First-principles data

1. NaLi₂CuTiSe₄ (P-42m, tetragonal), -2% (001) biaxial strain: HSE calculated smallest direct gap 2.957 eV
2. GeSi₃ (Fmm2, orthorhombic), +1% (100) biaxial strain: GFN1-xTB (tight binding) (remark: doubtful: the gap is so narrow that the bands may be crossed or inverted) calculated smallest direct gap 0.437 eV